Formula	Space group	Functional	Density of states within about 0.2 eV of the Fermi level [states/eV per atom]
Nb₂W₃Mo₄	P3̄m1	optB88-vdW	0.517